Computed values

Q: What does EV93 give for SnPt₂S₃Se₃ in P3m1 (-0.8% isotropic strain within the (0001) plane)?
A: The hole mass (harmonic mean over directions) is 0.717 m_e.

Q: What does DFT-PBEsol give for TlNO₂ in P3₁21 (-2.4% isotropic strain within the (0001) plane)?
A: The hole mass (harmonic mean over directions) is 1.255 m_e, the energy relative to the unstrained cell is 3.306 meV/atom and the mean in-plane stress, positive in tension is -1.200 GPa.

Task: estimate the r2SCAN+rVV10 result for Pb₂H₂Cl₄ in P2₁/c.
Answer: hole mass (harmonic mean over directions) 1.217 m_e

Q: What does SCAN give for AgAlSiSe4 in I-4?
A: The hole mass (harmonic mean over directions) is 0.944 m_e.

Q: What does rVV10 give for C₂H₄N₂NiSe₄ in P2₁/c (remark: doubtful)?
A: The hole mass (harmonic mean over directions) is 3.248 m_e.

Task: estimate the DFT-PBEsol result for Cu2BiInSe4 in I-42m.
Answer: hole mass (harmonic mean over directions) 1.338 m_e and median energy of the optical transitions 2.696 eV

Q: What does GAM give for C₁₆H₂₂O₈ in P1̄ (remark: doubtful)?
A: The hole mass (harmonic mean over directions) is 2.993 m_e.

Q: What does MGGAC give for Sr₂OTe in P4/nmm (at 6 gigapascals)?
A: The hole mass (harmonic mean over directions) is 0.746 m_e and the median energy of the optical transitions is 6.995 eV.

Q: What does r2SCAN+rVV10 give for ZrTi₃O₈ in Pm (-2.4% [010] uniaxial strain)?
A: The hole mass (harmonic mean over directions) is 1.655 m_e.

Task: estimate the DFT (r2SCAN) result for Sr₂La₂NiW₂O₁₂ in R3̄m (remark: doubtful).
Answer: hole mass (harmonic mean over directions) 4.873 m_e

Q: What does DFT-PBEsol give for La₃TaSe₇ in Cmcm?
A: The hole mass (harmonic mean over directions) is 0.227 m_e.

Task: estimate the HSE06+D3(BJ) result for C₆H₂F₄O₂ in P2₁/c (+3% isotropic strain within the (010) plane) (remark: doubtful).
Answer: hole mass (harmonic mean over directions) 3.095 m_e

Q: What does DFT (r2SCAN) give for Cd₂Zn₄S₅Te in P3?
A: The hole mass (harmonic mean over directions) is 0.418 m_e.

Q: What does DFT (LDA) give for Bi₄S₃Te₃ in Cm (+1.5% isotropic strain within the (0001) plane)?
A: The hole mass (harmonic mean over directions) is 0.327 m_e.

Q: What does DFT-PBEsol give for GaAl₇P₂As₆ in Pm?
A: The hole mass (harmonic mean over directions) is 0.246 m_e.

Task: estimate the rMS-RPBEl result for InTeBr in C2/m.
Answer: hole mass (harmonic mean over directions) 0.735 m_e